Simulation summary

Ru (P63/mmc), randomly placed P atoms on Ru sites, 12.0 per 100 lattice sites by GGA-PBEsol => typical nearest-neighbour P–P separation 3.04 Å, typical nearest-neighbor distance from P to Ru 2.38 Å, typical nearest-neighbour Ru–Ru separation 2.58 Å